First-principles data

diopside-type CaMgGe2O6 was studied in r²SCAN, where its E above hull equals 70 meV/atom, its cohesive energy of the solid equals 5.25 eV atom⁻¹ and its volumetric mass density equals 4.15 g/cm³.